Computed values

BLYP predicts that sodium indium bromide (NaIn2Br3) in Immm, #71 has a CBM effective mass of 0.49 m0. r2SCAN predicts that strontium silver oxide (SrAgO2) in P4/mmm, #123 has a unit cell dimension a of 4.199 Å, a cell parameter along the c axis of 3.360 Å, a density of 6.378 g cm⁻³, a mean nearest-neighbour distance of 2.247 Å, a minimum distance from Sr to its nearest neighbors of 2.689 Å and a d_max from Sr to its first coordination shell of 2.689 Å. PBEsol gives Si5GeSn4 in R3m, #160 (pressure: 2 GPa) a lowest zone-center optical phonon frequency (negative if imaginary) of 36.09 1/cm. optB88-vdW gives the Zr-Sc-Rh compound ZrScRh10 in C2/m, #12 (-0.75% uniaxial deformation along [100]) a mean density of states in a window of roughly ±0.4 eV centred on E_F of 1.148 states/eV per atom.